Task: estimate the MACE-MPA-0 (machine-learned potential) result for Ba2CaB2O6 (space group #12).
Answer: formation energy -3.0 eV/atom